- K3Pd2O4 (Cmcm): r2SCAN meta-GGA E_form -1.2 eV atom⁻¹
- NaBi2FeO6 (R3): r2SCAN+U E_form -1.4 eV atom⁻¹
- wurtzite-derived MoZn3N4: HSE06 hybrid DFT E_form -0.2 eV atom⁻¹
- AgRh2Ba6 (P-31m, No. 162): r2SCAN+rVV10 E_form -0.2 eV atom⁻¹
- Ta2PrCsO7 (P4/mmm, No. 123): r2SCAN meta-GGA E_form -3.2 eV atom⁻¹
- ScPdZn (Pnma): r2SCAN meta-GGA E_form -0.7 eV atom⁻¹
- SnAg2Ba2 (C2/c, No. 15): r2SCAN meta-GGA E_form -0.5 eV atom⁻¹
- HfAs (Cmcm, No. 63): rev-vdW-DF2 E_form -1.0 eV atom⁻¹
- AlSiO3 (P-31m, No. 162): r2SCAN meta-GGA E_form -2.8 eV atom⁻¹
- Ba9Ge4O (I4/m, No. 87): r2SCAN meta-GGA E_form -0.9 eV atom⁻¹
- Ni2Mn (I41/amd, No. 141): r2SCAN meta-GGA E_form -0.2 eV atom⁻¹
- Cu2BaGe (Pmmn, No. 59): r2SCAN meta-GGA E_form -0.3 eV atom⁻¹